- rhombohedral Bi2FeRuO6 [R3, #146]: r2SCAN meta-GGA (remark: doubtful: it includes the strain energy of another functional's geometry) mixing enthalpy with respect to R3c BiRuO3 and R3c BiFeO3 -4.377 meV per atom